First-principles data

Within vdW-DF-C09, monoclinic BaLaBS4 (space group C2/m) is found to have an electron band mass of 0.82 m_e. Within PBEsol+D3(BJ), monoclinic NaCuIn2Se2Te2 (space group C2) (remark: doubtful: the gap is so narrow that the bands may be inverted) is found to have an electron band mass of 0.05 m_e. Within HSE06+D3, C11H13ClN2O (space group P-1) (remark: doubtful) is found to have an electron band mass of 4.75 m_e. Within rev-vdW-DF2, orthorhombic LaSeCl (space group Pmmn) (keeping the YSeCl lattice) (remark: doubtful) is found to have an electron band mass of 0.97 m_e. Within hybrid DFT (HSE06), RbTiPO5 (space group Pna21) (at 10 GPa) (remark: doubtful) is found to have an electron band mass of 1.97 m_e. Within AM05, CsCl-type strontium sulphide (at 4.5 gigapascals) is found to have an electron band mass of 0.31 m_e. Within DFT (r2SCAN), tetragonal Ba4Hf3Se10 (space group I4/mmm) is found to have an electron band mass of 0.24 m_e. orthorhombic tridymite (silicon dioxide) (space group C2221) (shear strain of +1.8% between the [001] and [100] directions) was studied in N12, where its electron band mass equals 0.62 m_e. Experimentally, SiO2 (amorphous) has an electron mass of 0.5 m_e (film, tunnelling effective mass, thermally grown thin oxide, Fowler-Nordheim tunnelling). Rb2ZnCl2Br2 (space group I4/mmm) was studied in optPBE-vdW, where its electron band mass equals 0.47 m_e. tetragonal Na2LiSbSe4 (space group I-4) was studied in DFT-PBEsol (remark: doubtful: it relaxed to a cell whose proportions differ from the given one's by over 8%), where its electron band mass equals 0.74 m_e. Within HISS, monoclinic C8H7NSe2 (space group P21) is found to have an electron band mass of 5.84 m_e. orthorhombic sodium bisulfide (NaHS) (space group Pmc21) was studied in TASK, where its electron band mass equals 0.63 m_e. Within DFT (LDA), CaPtO3 (space group Cmcm) (+1.5% shear strain between [100] and [010]) (remark: doubtful: the differences between the cells may be largely numerical noise or rounding) is found to have an electron band mass of 1.03 m_e. Ca4Bi2O (space group I4/mmm) (+3.6% shear strain between [001] and [100]) was studied in hybrid DFT (HSE06), where its electron band mass equals 0.24 m_e. Within rev-vdW-DF2, monoclinic SnIBr2 (space group C2/m) (remark: doubtful) is found to have an electron band mass of 0.64 m_e. orthorhombic SrMg2O3 (space group Immm) was studied in AM05, where its electron band mass equals 0.38 m_e. trigonal ordered AgIn0.5Ga0.5O2 (space group P-3m1) was studied in DFT (r2SCAN), where its electron band mass equals 0.32 m_e. C26H18Se2 (space group P-1) (at 4 GPa) was studied in rVV10 (remark: doubtful), where its electron band mass equals 4.09 m_e. Within r2SCAN+D4, monoclinic C4O2Se4 (space group P21/c) (ε_biax = +0.75% in the (010) plane) is found to have an electron band mass of 2.36 m_e. Within rVV10, tetragonal oxygen (O) (space group P42/mnm) is found to have an electron band mass of 1.65 m_e. Within DFT-PBEsol, triclinic KGaBr6 (space group P1) (remark: doubtful) is found to have an electron band mass of 1.93 m_e. orthorhombic ZnBe2S2Se (space group C222) was studied in DFT (r2SCAN), where its electron band mass equals 0.30 m_e. triclinic C20H14N2 (space group P-1) was studied in r2SCAN+D3(BJ)-ATM, where its electron band mass equals 2.96 m_e. Within TASK, BeMg4Se5 (space group I-4) is found to have an electron band mass of 0.40 m_e.